A Zn atom (bonded to 4 O at 1.93 to 1.98 Å) in reduced-density amorphous InGaZnO4 (ρ = 5.24 g cm⁻³) (undefected host, quenched structure no. 8) was studied in LAK on r2SCAN geometries (remark: such values missed their lab check; a learned potential made the glass), where its quadrupole coupling C_Q of ⁶⁷Zn equals 22.5 MHz.